First-principles data

r2SCAN run on ScMg (space group Pmmn) finished: saturation magnetic polarisation Js = 0.063 T, spin polarisation P(EF) = -8 %
r2SCAN run on ScHfNiPt (space group F-43m) finished: Sc 3d PDOS at EF (states/eV/Sc atom) = 0.63, Hf 5d PDOS at EF (states/eV/Hf atom) = 0.86, Ni 3d PDOS at EF (states/eV/Ni atom) = 0.60, Pt 5d PDOS at EF (states/eV/Pt atom) = 0.28